DFT results

Crystal	Symmetry	System	Method	Remark	Result
In3AsSb2	Cm, no. 8	+1.6% strain applied along the [010] axis	SG4	-	density of states within about 0.2 eV of the Fermi level 0.404 states/eV per atom
Mg4RhHg2Ag	R-3m	-	DFT (r2SCAN)	-	density of states within about 0.2 eV of the Fermi level 0.322 states/eV per atom
V5Al	C2/m	-	hybrid DFT (HSE06)	-	density of states within about 0.2 eV of the Fermi level 0.658 states/eV per atom; shear modulus (Hill average) 54.04 GPa; Young's modulus (Hill average) 147.9 GPa; Poisson's ratio (Hill average) 0.368; longitudinal speed of sound in a polycrystal 6.693 km/s; transverse speed of sound in a polycrystal 3.056 km/s
Pd8W	I4/mmm, no. 139	-	hybrid DFT (HSE06)	-	density of states within about 0.2 eV of the Fermi level 0.400 states/eV per atom
Al5NiCoRu3	P4mm, no. 99	under an applied pressure of 4 GPa	r2SCAN+rVV10	-	density of states within about 0.2 eV of the Fermi level 0.498 states/eV per atom
Sn4Ag2In	C2/m, no. 12	fixed PdAg2Sn4 cell	rev-vdW-DF2	-	density of states within about 0.2 eV of the Fermi level 0.424 states/eV per atom
HfTi2C2	P3m1	-	WC	-	density of states within about 0.2 eV of the Fermi level 0.387 states/eV per atom
C49 ZrSi2	-	-	rev-vdW-DF2	-	density of states within about 0.2 eV of the Fermi level 0.248 states/eV per atom
TiW2ZrC4	C2/m, no. 12	-	LAK	-	density of states within about 0.2 eV of the Fermi level 0.292 states/eV per atom
Ca2TaPbO6	R3	-	MS-PBEl	doubtful: the average over energy may be far from the value at the Fermi level itself, and can even change the other way	density of states within about 0.2 eV of the Fermi level 0.351 states/eV per atom
Mo2TiSe6	P3m1, no. 156	sheared by +5.4% between the [1-100] and [11-20] axes	v2-sregTM	doubtful: the average over energy may be far from the value at the Fermi level itself, and can even change the other way	density of states within about 0.2 eV of the Fermi level 0.153 states/eV per atom
V2WHfSi4	Pmm2, no. 25	-	optB88-vdW	-	density of states within about 0.2 eV of the Fermi level 0.662 states/eV per atom